First-principles data

- monoclinic ordered Hf0.5Ti0.5O2 [P21/c], +1% uniaxial strain parallel to [100]: DFT-PBEsol a-axis lattice constant 5.653 Å, cell length b 4.701 Å, unit cell dimension c 5.629 Å, D_calc 7.044 g/cm³, mean nearest-neighbour distance 1.969 Å, shortest O–neighbor distance in the first coordination shell 1.939 Å [experiment: unstrained Hf0.5Ti0.5O2 (Pbcn): density = 7.21 g/cm³]
- rhombohedral SnTi2PbO6 [R32]: DFT-PBE a-axis lattice constant 5.601 Å, unit cell dimension c 13.66 Å, D_calc 6.947 g/cm³, mean nearest-neighbour distance 2.109 Å